Task: estimate the LMBJ result for NaKH2 (R3m) (remark: doubtful).
Answer: reciprocal of the direction-averaged inverse hole effective mass 2.117 mₑ